When the surface reaction BH3* → BH2* + H* over Rh(211) in the presence of 1.7 adsorbed acac groups per nm² (1.78 nm² cell, acac: acetylacetonate) is calculated with RPBE//rev-vdW-DF2 (remark: the clean surface's cell may differ in width), the ΔE_TS relative to the clean surface (gas-phase reference for both) is 0.14 eV.
When HCHO(ads) → HCO(ads) + H(ads) on Me-amd-precovered (3.1 nm⁻²) Ru(0001) (1.59 nm² cell, Me-amd: N,N'-dimethylacetamidinate) is calculated with rev-vdW-DF2 (remark: this method missed its lab check on clean surfaces' barriers; the clean surface's cell may differ in width), the ΔE_TS relative to the clean surface (gas-phase reference for both) is 0.14 eV.
When H loss from adsorbed CH3OH to give CH3O* and H* on Mo(321) after preadsorption of 2.4 C5H5 per nm² (1.67 nm² cell) is calculated with RPBE//rev-vdW-DF2 (remark: the layer has a lower arrangement that the search missed; the clean surface's cell may differ in width), the ΔE_TS relative to the clean surface (gas-phase reference for both) is 0.59 eV.
We ran r2SCAN+rVV10//rev-vdW-DF2 on the reaction H2* + Cl* → HCl* + H* on Ir(111) precovered with 7.8 Cl per nm² (1.03 nm² cell) (remark: the same calculation in rev-vdW-DF2 missed its lab check on clean surfaces' barriers; the layer rearranges into a higher form than its reference, and a lower one may exist; the search may have missed a lower arrangement of the layer; it binds differently on the clean surface; the clean surface's value is doubtful) and found that its ΔE_TS relative to the clean surface (gas-phase reference for both) is 0.90 eV.